{"formula": "TiPdP", "case": "(001)-oriented slab, ~11 Å thick, indexed on the ordered crystal's axes, outermost Ti replaced by V", "xc": "SOGGA", "magnetic moment per atom [μ_B/atom]": 0.23}
{"formula": "monoclinic AgCuO2", "sg": "No. 14", "case": "(001) surface plane, 12.0 Å thick film", "xc": "DFT-PBEsol", "average nearest-neighbor distance [Å]": 1.904, "vertical distance between the film's topmost and bottommost nuclei [Å]": 10.86, "shortest nearest-neighbor distance [Å]": 1.802}
{"formula": "hexagonal InCuGa2O4", "sg": "No. 187", "case": "(11-20) surface plane, 6.0 Å thick film", "xc": "DFT-PBEsol", "remark": "doubtful: the cells may differ in a second way, such as a distortion that only some of them made, so their differences needn't come from the stated change", "CBM depth below vacuum [eV]": 4.67}
{"formula": "trigonal NbMo3S2Se6", "sg": "No. 156", "xc": "rev-vdW-DF2", "density of states within about 0.4 eV of the Fermi energy [states/eV per atom]": 0.248}